Calculated properties

[r²SCAN] orthorhombic CaLaCoCuGe2N2 (111) (space group Pmm2, No. 25) (remark: on the second side of (111), N next to Ca and La, H to N): dissociative chemisorption energy of NH3 with fragments on neighbouring sites at the r²SCAN level = -0.54 eV
[r²SCAN] NiAs-type TiAs (space group P63/mmc), (10-10) surface (remark: on (10−10), N next to Ti, H to As): dissociative chemisorption energy of NH3 with fragments on neighbouring sites at the r²SCAN level = -1.35 eV
[r²SCAN] tetragonal Ba5Zn3O (001) (space group P4/mmm, No. 123) (remark: on the BaO side of (001), N next to Ba, H to O): dissociative chemisorption energy of NH3 with fragments on neighbouring sites at the r²SCAN level = -0.53 eV
[r²SCAN] orthorhombic Na2Ba9Sn3O4 (010) (space group Cmmm, No. 65) (remark: on (010), N next to Ba and Na, H to O): dissociative chemisorption energy of NH3 with fragments on neighbouring sites at the r²SCAN level = -0.82 eV
[r²SCAN] hexagonal ScBi (10-10) (space group P6_3/mmc, No. 194) (remark: on (10−10), N next to Sc, H to Bi): dissociative chemisorption energy of NH3 with fragments on neighbouring sites at the r²SCAN level = -1.21 eV
[r²SCAN] monoclinic Nd2YTaN4 (20-1) (space group C2/c, No. 15) (remark: on (20−1), N next to Nd, H to N): dissociative chemisorption energy of NH3 with fragments on neighbouring sites at the r²SCAN level = -1.11 eV
[r²SCAN] cubic UZr3C4 (100) (space group I4_132, No. 214) (remark: on (100), N next to U and Zr, H to C): dissociative chemisorption energy of NH3 with fragments on neighbouring sites at the r²SCAN level = -0.97 eV
[r²SCAN] rhombohedral CaGa2AlAs3 (11-20) (space group R3m, No. 160) (remark: on (11−20), N next to Al and Ca, H to As): dissociative chemisorption energy of NH3 with fragments on neighbouring sites at the r²SCAN level = -1.39 eV
[r²SCAN] tetragonal Ba5Sn3O (112) (space group I4/mcm, No. 140) (remark: on (112), N next to Ba, H to O): dissociative chemisorption energy of NH3 with fragments on neighbouring sites at the r²SCAN level = -0.42 eV
[r²SCAN] rhombohedral ScTiC2 (10-14) (space group R-3m, No. 166) (remark: on (10−14), N next to Sc, H to C): dissociative chemisorption energy of NH3 with fragments on neighbouring sites at the r²SCAN level = -1.18 eV
[r²SCAN] trigonal Zr3Ta6C8 (11-22) (space group P-31m, No. 162) (remark: on (11−22), N next to Zr, H to C): dissociative chemisorption energy of NH3 with fragments on neighbouring sites at the r²SCAN level = -0.43 eV
[r²SCAN] VAs (space group P63/mmc), (10-10) surface (remark: on (10−10), next to V): dissociative chemisorption energy of NH3 with fragments on neighbouring sites at the r²SCAN level = -0.27 eV